Simulation summary

[r²SCAN] enargite-type copper thiophosphate: electronic permittivity by r2SCAN = 8.63
[r²SCAN] Cu2SrO2 (I41/amd, tetragonal): electronic permittivity by r2SCAN = 5.56
[r²SCAN] Zn2GeS4 (I-42m, tetragonal): electronic permittivity by r2SCAN = 5.45
[r²SCAN] CdBeSi2P4 (I-4, tetragonal): electronic permittivity by r2SCAN = 9.39